Calculations on interstitial O in non-crystalline Ga-Zn oxide of metal ratio Ga:Zn = 1:2 (peroxo site, q = 0 geometry: d(O–Ga) = 1.90 Å, d(O–Zn) = 2.08 Å, d(O′–Zn) = 1.92 and 1.98 Å, E<sub>F</sub> = E<sub>C</sub>, vs. ½O<sub>2</sub>) with HISS (remark: a learned potential made the glass; not checked against measurements, and a related check on crystals missed; a single hole may be bound too weakly; one site in one model; a lower form of another sort isn't counted) yield a formation energy (charge -1) of -0.51 eV. Calculations on the breaking of the Al-O bond in a cluster model of Al<sub>2</sub>O<sub>3</sub>, AlF<sub>2</sub>(H<sub>2</sub>O)-OAl(OH)<sub>2</sub>(H<sub>2</sub>O), on reaction with HF in the aqueous phase (pathway with the entering group first bound to the metal, at 1 M etchant with 3 more explicit waters) with B3LYP-D4/C-PCM (remark: this method missed its lab check; the metal has fewer neighbors than in many solids, so may react far more easily than its film; the metal may hold too few waters; ωB97M-V's barriers on metals are below measured ones; forms with a further bridge, which can be much lower, were left out) yield a Gibbs energy rise at 25 °C (between the two points that set ωB97M-V's barrier) of 40.9 kJ/mol. Calculations on one In atom on free-standing monolayer 1T-SnS2 with one S vacancy in the upper face with rev-vdW-DF2 on r2SCAN+rVV10 geometries (remark: not checked against measurements) yield a barrier to pass through the sheet from where it lands (from above) of 2.03 eV, a barrier to pass through the sheet from where it lands (from below) of 2.29 eV and a barrier to pass through the sheet from its deepest site of 2.21 eV. With r2SCAN, we obtain for a vacant Si site near the boundary between HfO<sub>2</sub> and a Si(001) substrate (HfO<sub>2</sub>/Si(001) interface 1 at the upper face of the Si, 3.1 Å deep in Si, site with Si coordination number 4) (remark: one site in one model; includes a wider rearrangement of the stack; the carrier is trapped on other atoms nearby; not converged with the cell's size; the same calculation in HSE06 missed its lab check) an effective correlation energy U (charge +1) of 0.15 eV. With rev-vdW-DF2, we obtain for S-site N in free-standing 1T-HfS<sub>2</sub> single layer (remark: depends on the cell's size; a lower bound, as the guest's own compounds aren't counted; not checked against measurements) a formation energy when neutral (Hf-rich, with N from N2 gas) of -1.03 eV and a formation energy when neutral (S-rich, with N from N2 gas) of 1.33 eV. Calculations on substitutional Cl on the O site in amorphous In-Zn-O (In:Zn = 1:1) (at E<sub>F</sub> = E<sub>CBM</sub>, against ½Cl<sub>2</sub> and ½O<sub>2</sub>) with r2SCAN (remark: a learned potential made the glass; not checked against measurements; the sites that gave a value needn't be typical; some sites trap no further electrons; some of its traps are shallow in r2SCAN, and may ionise in a larger cell) yield a standard deviation over sites of the formation energy (charge -1) of 0.78 eV. Calculations on Si(OEt)4 adsorbed on TiN(111), with a full layer of O in the places of the next N, and H on one O in three (coverage 0.62 per nm², intact) with r2SCAN+rVV10 (remark: an idealized termination) yield a shortest hydrogen bond (O-H···O, from the surface's H to the acceptor) of 1.80 Å and a largest change in C-O bond length on adsorption of 0.020 Å. With HSE06, we obtain for the B<sub>Si</sub>-Vac<sub>C</sub> associate in zinc-blende carborundum (energetically preferred configuration in each charge state) (remark: not checked against measurements) a relaxation volume (charge +1, Fermi level at the valence band top) of -6.9 Å³, a relaxation volume (charge +1, Fermi level at the conduction band bottom) of -7.3 Å³, a slope of the formation energy with tensile biaxial strain in the (001) plane (charge +1, Fermi level at the valence band top) of 133 meV/%, a slope of the formation energy with tensile strain under uniaxial stress along [110] (charge +1, Fermi level at the valence band top, minimum over orientations) of 15 meV/% and a slope of the formation energy with tensile strain under uniaxial stress along [110] (charge +1, Fermi level at the valence band top, maximum over orientations) of 125 meV/%.